DFT results

1. YNiSb (yttrium nickel antimonide) [F4̄3m, No. 216], face: (1 0 0): DFT-r2SCAN γ_(100) for the most stable termination 0.73 J/m²